alpha-Al2O3, Cu_Al defect, charge +1, spin 1/2, about C1 symmetry, nucleus: Cu with 6 O at 1.86 to 1.99 Å, part of the defect and with the most spin by DFT-HSE06 (remark: transition-metal guests' couplings missed their lab check; much of the isotropic part may be the PAW potential's error; the orbital term is left out, and may be large) → isotropic ⁶³Cu hyperfine coupling a -314 MHz
SiBrI3 on Si-terminated hexagonal MoSi2(10-11) by detailed balance with unit sticking on r2SCAN+rVV10//rev-vdW-DF2 (remark: the same calculation in rev-vdW-DF2 missed its lab check on binding energies) → log10 of the desorption rate constant in s⁻¹ (200 °C) 10.5, log10 of the desorption rate constant in s⁻¹ (300 °C) 11.6, log10 of the desorption rate constant in s⁻¹ (400 °C) 12.4